DFT results

crystal, space group, system, theory, remark, result
SeTeZn2, R3m, "selenium antisite on the tellurium site, in the growth that favours it most", r2SCAN+rVV10 with HSE06 band edges, -, formation energy with the Fermi level at midgap 0.02 eV
WNi6Ga, P4/mmm, "(101) surface, ending in half a plane of NiGa over 2 Ni", DFT-r2SCAN, -, "surface relaxation Δz of the outer Ni atoms (relative to the slab center, outward positive) -0.14 Å; surface relaxation Δz of the outer Ga atoms (relative to the slab center, outward positive) -0.17 Å"
Nb5Sb4, I4/m, "(310) face, top layer Sb (out of NbSb), then Nb, Sb, Nb (out of NbSb) and Nb", DFT-r2SCAN, -, direction-averaged surface stress (tensile positive) 0.3 N/m
CuGaSe3Zn, Cm, copper-site vacancy, DFT-HSE06, -, acceptor level (0/-1) above Ev 0.04 eV; acceptor level (0/-1) below Ec 1.15 eV
BaFe2O4 (barium monoferrite), Cmc2_1, -, r2SCAN+U, -, magnetization M 0.0 Bohr magnetons per atom
SrCaSeS, R3m, "(21-34) surface, ending in SrCaSeS over SrCaSeS, from the bulk band edges", r2SCAN+rVV10, -, CBM depth below vacuum 2.3 eV
CuAu-ordered GaAlN2, P-4m2, -, DFT-r2SCAN, -, minimum aluminum–nitrogen bond distance d_min 1.89 Å; minimum gallium–nitrogen bond distance d_min 1.95 Å
Mn3Sc2W, C2/m, "(001) face, top layer Mn, then Sc", DFT-r2SCAN, -, work function 3.3 eV
Ba4P4Ti, P-43n, "(100) face, top layer 2 Ba, then 2 P (out of Ba4P2), Ti, Ba4P2, 2 Ba, 2 P, 4 P, 2 Ba, 3 Ti, 2 Ba and 6 P, from the bulk band edges", DFT-HSE06, -, CBM depth below vacuum 0.9 eV
bulk 2H-tungsten diselenide, P6_3/mmc, "beryllium interstitial migration, doubly positive", DFT-HSE06, -, migration barrier within the (0 0 1) plane 0.80 eV
zinc-blende aluminum arsenide, -, "antimony interstitial migration, singly positive", RPA+ on HSE06's orbitals, -, energy barrier for migration in three dimensions 1.01 eV
BaB2Se4, Cccm, "B on Se's site, site 8l at 0.25 0.89 0, in the growth that favours it most", r2SCAN+rVV10 with HSE06 band edges, further charges may be stable, defect formation energy at the valence band maximum (q = +1) 2.12 eV; defect formation energy at the valence band maximum (q = 0) 3.77 eV; defect formation energy at the valence band maximum (q = -1) 6.37 eV; defect formation energy at the valence band maximum (q = -2) 9.37 eV; defect formation energy at the valence band maximum (q = -3) 11.27 eV
Sr3SbBO3, P63/mmc, "Be on B's site, in the growth that favours it most", r2SCAN with HSE06 band edges, further charges may be stable, defect formation energy at the valence band maximum (q = 0) 0.74 eV; defect formation energy at the valence band maximum (q = -1) 1.38 eV
Ca5CoO6, C2/m, "(131) face, top layer Ca5CoO6, then Ca5CoO6", r2SCAN+U, -, specific surface energy 0.8 J m⁻²
Cl2SiTb2, P-3m1, silicon antisite on the chlorine site, DFT-HSE06, further charges may be stable; 4f levels left out, triple donor level (+3/+2) above Ev 0.11 eV; triple donor level (+3/+2) below Ec 0.08 eV; double donor level (+2/+1) above Ev 0.15 eV; double donor level (+2/+1) below Ec 0.03 eV; donor level (+1/0) above Ev 0.19 eV; donor level (+1/0) below Ec 0.00 eV
CdTe2Zn, Cm, "(010) face, top layer CdTe2Zn, then CdTe2Zn, from the bulk band edges", r2SCAN+rVV10, -, CBM depth below vacuum 4.0 eV
BiPtZr, I4/mmm, -, r2SCAN+rVV10, -, electronic density of states N(EF) with SO coupling 0.44 per eV per atom
Ac2Br8Cd, C2/m, -, r2SCAN+rVV10, -, minimum cadmium–bromine bond distance d_min 2.78 Å; minimum actinium–bromine bond distance d_min 3.01 Å
Ba4Sb2SiSe11, Cmc21, "(010) surface, ending in Se over Se, from the bulk band edges", DFT-HSE06, -, E_vac − E_VBM 5.2 eV
wurtz-stannite Ag2CdS4Si, -, "aluminum substituting for silicon, in the growth that favours it most", r2SCAN with HSE06 band edges, further charges may be stable, formation energy with the Fermi level at midgap 0.12 eV
KMgO9P3, P-6c2, magnesium-site vacancy, r2SCAN with HSE06 band edges, further charges may be stable, double acceptor level (-1/-2) above Ev 2.88 eV; double acceptor level (-1/-2) below Ec 4.13 eV
La2O2S3Sn, Pnma, "(011) face, top layer La, then S, from the bulk band edges", DFT-r2SCAN, -, CBM depth below vacuum 3.0 eV
Zn0.371Cd0.629Se, F-43m, random solid solution, r2SCAN+rVV10, -, mean first-shell distance R for Cd–Se pairs 2.63 Å; mean first-shell distance R for Zn–Se pairs 2.46 Å
monoclinic HfO2, P21/c, "interstitial Mo, in the growth that favours it most", r2SCAN with HSE06 band edges, further charges may be stable, defect formation energy at the valence band maximum (q = +6) -7.81 eV; defect formation energy at the valence band maximum (q = +5) -7.33 eV; defect formation energy at the valence band maximum (q = +4) -5.97 eV; defect formation energy at the valence band maximum (q = +3) -4.04 eV; defect formation energy at the valence band maximum (q = +2) -1.35 eV; defect formation energy at the valence band maximum (q = +1) 2.05 eV